pentahydroborite (CaB₂O(OH)₆·2H₂O), (100) slab, outermost layer H, subsurface O, from the bulk band edges | r²SCAN+rVV10 | ionization potential: 6.9 eV
ThNiSn (space group F-43m), (100) surface, ending in Ni over ThSn, from the bulk band edges | r2SCAN | ionization potential: 4.1 eV
Cu4CdZnSn2S8 (space group P-42m), (110) surface, ending in Cu4S4 over CdZnSn2S4, from the bulk band edges | HSE06 | ionization potential: 6.3 eV
Ba₂N₂Zn (space group I4/mmm), (110) slab, outermost layer Ba2N2Zn, subsurface Ba2N2Zn, from the bulk band edges | r2SCAN | ionization potential: 2.9 eV
luzonite-type As₄GaIn₃ (space group P4̄3m), (210) slab, outermost layer a half-occupied layer of InGa, subsurface As, from the bulk band edges | HSE06 | ionization potential: 5.0 eV
Na₃O₄Sb (space group P2/c), (011) slab, outermost layer O, subsurface 2 Na, from the bulk band edges | r2SCAN | ionization potential: 5.2 eV
C18H36La2O18S6 (space group P-1), (01-1) surface, ending in H (out of CH2) over O, H (out of H2S), half a plane of H, HS (out of H2S), CH (out of CH2) and CO, from the bulk band edges | HSE06 | ionization potential: 6.0 eV
melilite-type Ba₂Ge₂MgO₇, (100) slab, outermost layer O, subsurface Ba, from the bulk band edges | HSE06 | ionization potential: 7.9 eV
CaNb₂O₁₁P₂ (space group C2/c), (010) slab, outermost layer 2 O, subsurface 2 O, from the bulk band edges | HSE06 | ionization potential: 9.4 eV
Cu2ZnSnSeS3 (space group P1), (11-1) surface, ending in Se over CuZn, from the bulk band edges | r2SCAN | ionization potential: 5.6 eV
cubic perovskite BaO₃Zr, (100) slab, outermost layer ZrO₂, subsurface BaO, from the bulk band edges | HSE06 | ionization potential: 6.2 eV
PtSe (space group P42/mmc), (101) surface, ending in Se over 2 Pt, from the bulk band edges | r2SCAN | ionization potential: 5.7 eV
Bi₂O₂Se (space group C2/c), (110) slab, outermost layer Se, subsurface Bi, from the bulk band edges | HSE06 | ionization potential: 5.3 eV [lab value: Bi2O2Se (I4/mmm): ionisation energy = 5.1 eV (n-type, valence band level)]
Ag2AlBO4 (space group I-4), (100) surface, ending in O over O, from the bulk band edges | HSE06 | ionization potential: 6.6 eV
O₄Sc₂Sr (space group Cmcm), (100) slab, outermost layer O4Sc2Sr, subsurface O4Sc2Sr, from the bulk band edges | r2SCAN | ionization potential: 5.4 eV
CaSi2B2O8 (space group Pnma), (001) surface, ending in Si2O2 over O, from the bulk band edges | HSE06 | ionization potential: 8.8 eV
H₅MnRb₃ (space group I4/mcm), (100) slab, outermost layer Rb, subsurface 2 H, from the bulk band edges | HSE06 | ionization potential: 4.0 eV
Mg₃O₄Zn (space group P4̄3m), (210) slab, outermost layer Zn (out of MgZn), subsurface a half-occupied layer of O, a half-occupied layer of Mg and 2 O, from the bulk band edges | HSE06 | ionization potential: 6.5 eV
Hg₂Se₄Sn (space group I4̄), (001) slab, outermost layer a half-occupied layer of Hg, subsurface 2 Se, from the bulk band edges | HSE06 | ionization potential: 5.9 eV